Calculated properties

PET-OMat-S (machine-learned potential) run on cubic Mn2CoIn [F-43m, No. 216], (001) in-plane biaxial strain of -1.2% finished: energy relative to the unstrained cell = 0.182 meV/atom, mean in-plane stress, positive in tension = -0.077 GPa
DFT (PBEsol) run on tetragonal Ba2ScTaO6 [P4/mmm, No. 123], -0.5% axial strain in the [001] direction finished: energy relative to the unstrained cell = 0.312 meV/atom, uniaxial stress, positive in tension = -1.244 GPa
EAM (force field) run on cubic TiPdNi4 [F-43m, No. 216], -2.4% axial strain in the [001] direction finished: energy relative to the unstrained cell = 3.520 meV/atom, uniaxial stress, positive in tension = -3.717 GPa
HSE06 hybrid DFT run on cubic NpH2 [Fm-3m, No. 225], (001) in-plane biaxial strain of +2.4% (remark: not the ground state; doubtful: the cells may be in different spin or electronic states, so their differences needn't come from the stated change) finished: energy relative to the unstrained cell = -4.614 meV/atom, mean in-plane stress, positive in tension = 0.851 GPa
MEAM (force field) run on monoclinic Fe5CoNi [Cm, No. 8], (100) in-plane biaxial strain of -4.5% finished: energy relative to the unstrained cell = 11.91 meV/atom, mean in-plane stress, positive in tension = 0.487 GPa
HSE06 hybrid DFT run on triclinic Ba4SnGe3O12 [P1, No. 1], (001) in-plane biaxial strain of +2% (remark: doubtful: two programs disagree under PBEsol) finished: energy relative to the unstrained cell = 3.395 meV/atom
Stillinger-Weber (force field) run on rhombohedral Hg3ZnSTe3 [R3m, No. 160], [11-20]–[0001] shear strain: +1.8% finished: energy relative to the unstrained cell = 0.444 meV/atom, shear stress = 0.265 GPa
PET-MAD-S 1.6 (machine-learned potential) run on monoclinic Ti2CuAl [P2_1/m, No. 11], -1.2% axial strain in the [100] direction finished: energy relative to the unstrained cell = 0.477 meV/atom, uniaxial stress, positive in tension = -0.839 GPa
DFT (PBEsol) run on TiRh7 [Fm-3m], -2% biaxial strain in the (110) plane finished: energy relative to the unstrained cell = 21.18 meV/atom, mean in-plane stress, positive in tension = -12.89 GPa
r2SCAN meta-GGA run on orthorhombic AgC2N3 [Pnma, No. 62], (001) in-plane biaxial strain of +1.5% finished: energy relative to the unstrained cell = 0.138 meV/atom, mean in-plane stress, positive in tension = 0.345 GPa
PET-OMat-S (machine-learned potential) run on monoclinic Pb6STe5 [C2/m, No. 12], (010) in-plane biaxial strain of -1% finished: energy relative to the unstrained cell = 1.388 meV/atom, mean in-plane stress, positive in tension = -0.677 GPa
r2SCAN meta-GGA run on monoclinic Cu2HgSiSeS2Te [Cm, No. 8], +1% axial strain in the [001] direction finished: energy relative to the unstrained cell = 0.452 meV/atom, uniaxial stress, positive in tension = 0.639 GPa
PET-MAD-S 1.6 (machine-learned potential) run on rhombohedral TiNb3CN3 [R3m, No. 160], (10-10) in-plane biaxial strain of -3% finished: energy relative to the unstrained cell = 23.84 meV/atom, mean in-plane stress, positive in tension = -12.33 GPa
PET-OMAD-S (machine-learned potential) run on CrB-type ScSi, (100) plane strained biaxially by +3%, remaining dimensions unchanged finished: energy relative to the unstrained cell = 23.39 meV/atom, mean in-plane stress, positive in tension = 6.746 GPa
PET-OMat-S (machine-learned potential) run on tetragonal Rb2CoF4 [I4/mmm, No. 139], +2% axial strain along [110] at fixed cross-section finished: energy relative to the unstrained cell = 1.504 meV/atom, uniaxial stress, positive in tension = 1.311 GPa
DFT (PBEsol) run on monoclinic Zn2Si2PSb2As [C2, No. 5], (001) plane strained biaxially by +4.5%, remaining dimensions unchanged finished: energy relative to the unstrained cell = 41.74 meV/atom, mean in-plane stress, positive in tension = 5.776 GPa